Calculated properties

According to r2SCAN+rVV10, In₄SnSe₈ in R3m has an incompressibility of 48 GPa.
At the DFT-r2SCAN level, Fe₅Pd₆Pt in Immm shows an incompressibility of 185 GPa.